DFT results

Within r2SCAN meta-GGA, a (101)-oriented surface of Sr2BiF2 (strontium bismuth fluoride) [I4/mmm, #139] (d_slab = 3.9 Å) is found to have a density of states within about 0.2 eV of the Fermi level of 0.385 states/eV per atom.

The (11-20) surface of Hf2CBi [P63/mmc] (6.8 Å film) was studied in HSE06 hybrid DFT (remark: doubtful), where its density of states within about 0.2 eV of the Fermi level equals 0.386 states/eV per atom.

Within DFT-LDA, intermetallic Ta5Ru(110) surface [C2/m, #12] (d_slab = 9.2 Å) is found to have a density of states within about 0.2 eV of the Fermi level of 0.848 states/eV per atom.

Within rMS-RPBEl, DyCuSb2 (dysprosium copper antimonide) [P4/nmm, #129] is found to have a density of states within about 0.2 eV of the Fermi level of 0.882 states/eV per atom, a spin polarisation near the Fermi level of -67.82 % and a largest spin moment on one atom of 4.520 μB.